{"formula": "quartz-type GeO₂", "case": "(Y(Ge) + Hᵢ) complex, spin-1/2 center with charge +1 and roughly C1 symmetry", "xc": "HSE06", "remark": "a lower, rearranged state exists", "integrated spin density summed over all Ge sites [electrons]": -0.01, "integrated spin density summed over all H sites [electrons]": 0.00, "integrated spin density summed over all O sites [electrons]": 1.01, "integrated spin density summed over all Y sites [electrons]": 0.00}